DFT results

## methylated amorphous SiO2 (a model of SiOCH), with 2.8 Si-CH3 and 1.4 OH per nm², reaction OH* + PhSH → SPh* + H2O (PhSH = benzenethiol), 1.45 nm² cell
ωB97M-V//r2SCAN+rVV10 results
remark: r2SCAN+rVV10 missed its lab check on barriers; one patch of a glass that a learned potential made; the slab may have a lower form
reaction barrier from the adsorbed state: 1.97 eV
apparent activation energy relative to the separated reactants: 1.09 eV

## bare Si(100), with buckled dimers (p(2×2)), reaction InMe3 → InMe2* + Me* (dissociative adsorption), 1.18 nm² cell
r2SCAN+rVV10 results
remark: this method missed its lab check on barriers; no saddle was found
activation barrier (from the start of the path): 0.00 eV